When the (100) surface plane of scandium hafnium phosphide Sc$_2$HfP$_2$ (P4/mbm) (13.8 Å slab) is calculated with HSE, the calculated VBM–CBM gap is 0.00 eV. When a neutral selenium-site vacancy (site 3 of 3) in a sheet of vanadium selenide V$_2$Se$_3$ (30-atom cell, V-rich growth conditions) is calculated with HSE (remark: doubtful: it includes the strain energy of another functional's geometry), the formation energy is -0.01 eV. When rhodium substituting for aluminum (4-fold site) in Ca$_2$Al$_2$O$_5$ (C2A) (Ima2) (1-in-8 replacement) is calculated with r²SCAN, the unit cell dimension a is 14.84 Å, the b is 5.331 Å, the cell parameter along the c axis is 5.215 Å, the average of the 4 shortest interatomic distances from the doping site is 1.993 Å and the change in cell volume per atom is 1.588 %. We ran TASK on the (001) surface plane of sodium gallium arsenide NaGaAs (C2/m) (21.3 Å slab) and found that its electron affinity χ is 1.18 eV. When the Hf-Ni compound Hf$_2$Ni$_3$ (Cmce) is calculated with DFT-LDA, the density of states N(E) averaged over approximately E$_F$ ± 0.4 eV is 0.936 states/eV per atom. We ran r2SCAN+rVV10 on the (100) surface plane of Ca-Ir-Ni compound Ca$_2$Ir$_2$Ni (Immm) (10.8 Å slab) (remark: doubtful: it includes the strain energy of another functional's geometry) and found that its γ$_{surf}$ is 1.64 J m-2. We ran MS0 on a neutral As vacancy (site 3 of 4) in Ga7AlP4As4 (R3m) (48-atom cell) and found that its highest spin moment of any atom is 0.116 μB. We ran HSE on the hafnium zirconium nickel antimonide Hf$_2$ZrNi$_4$Sb$_4$ (I$\bar{4}$2m) and found that its calculated width of the largest electronic gap close to E$_F$ is 0.868 eV and its calculated energy gap between occupied and unoccupied states is 0.868 eV. Measurements on Cu2O (Pn-3m) find an electron affinity of 3.1 eV (approximate value). When the (100) surface plane of Cu$_2$O (red copper oxide) (Cmcm) (7.4 Å slab) is calculated with vdW-DF3-opt2, the electron affinity χ is 4.56 eV. When a neutral Mo-on-Cu antisite in MoNiCu (P-6m2) (36-atom cell) is calculated with r²SCAN, the average outward displacement of the defect's nearest neighbors is 0.043 Å and the displacement d$_{max}$ of the most displaced host atom is 0.085 Å. When cadmium substituting for indium (11-fold site) in Y-In compound Y$_2$In$_3$ (Fdd2) (1-in-18 replacement) is calculated with r²SCAN, the substitutional energy is 0.37 eV. We ran DFT-LDA on Ge substituting for Ga in CrCo2Ga (Fm-3m) (1 in 8) (remark: doubtful: it includes the strain energy of another functional's geometry) and found that its substitutional energy is -0.04 eV. We ran r²SCAN on the (110) surface plane of Y-Ru-Au compound Y$_3$Ru$_2$Au (P4/mmm) (12.0 Å slab) (remark: doubtful) and found that its density of states N(E) averaged over approximately E$_F$ ± 0.2 eV is 0.640 states/eV per atom. We ran GGA-PBEsol on indium substituting for magnesium in Ca-Mg-Ag compound Ca$_3$Mg$_2$Ag (P4/mmm) (1-in-8 replacement) and found that its density of states N(E) averaged over approximately E$_F$ ± 0.4 eV is 0.739 states/eV per atom. When bismuth substituting for molybdenum in tungsten titanium molybdenum sulfide W$_2$TiMoS$_8$ (P3m1) (1-in-4 replacement) is calculated with BEEF-vdW (remark: doubtful: it includes the strain energy of another functional's geometry), the substitutional energy is 6.02 eV. When CaMoO$_4$ (calcium molybdenum oxide) (C2/m) is calculated with GGA-PBEsol, the unit cell dimension a is 10.96 Å, the b is 10.04 Å, the cell parameter along the c axis is 7.442 Å and the conventional unit cell angle β is 103.6 deg. We ran PET-OMAD-S (machine-learned potential) on a neutral tin-site vacancy (site 2 of 2) in lead tin telluride Pb$_5$Sn$_3$Te$_8$ (Cmmm) (32-atom cell, chemical potentials of the pure elements) and found that its formation energy is 1.21 eV. When ruthenium substituting for iridium in La-Ir-Co-Al compound LaIr$_2$CoAl$_4$ (R$\bar{3}$m) (1-in-8 replacement) is calculated with GGA-PBEsol, the density of states N(E) averaged over approximately E$_F$ ± 0.4 eV is 0.464 states/eV per atom. We ran HSE on the ordered Cd$_{0.5}$Zn$_{0.5}$S$_{0.75}$Se$_{0.25}$ (11$\bar{2}$0) surface (R3m) (4.0 Å slab) and found that its electron affinity χ is 3.34 eV. Experiment gives bulk Te (P3121) a band gap of 0.33 eV. When the (010) surface plane of Te (tellurium) (P2$_1$2$_1$2$_1$) (4.2 Å slab) is calculated with HSE, the calculated VBM–CBM gap is 0.92 eV. When the (100) surface plane of calcium copper oxide CaCu$_2$O$_3$ (Pmmn) (6.1 Å slab) is calculated with HSE (remark: doubtful: this k-mesh is coarse for a metal), the work function φ is 4.05 eV. We ran HSE on the Bi1 Br1 Mn1 Se2 (010) surface (Pnma) (8.0 Å slab) (remark: not the ground state) and found that its net magnetic moment μ is 1.00 μB per atom. We ran DFT-LDA on YCuBC (P4/nmm) (remark: without LO-TO splitting) and found that its ω$_{max}$(Γ) is 1252 cm^-1. When the ordered Cs$_{0.5}$Rb$_{0.5}$LaO$_2$ (11$\bar{2}$0) surface (P$\bar{6}$m2) (7.4 Å slab) is calculated with r²SCAN, the γ$_{surf}$ is 0.67 J m-2.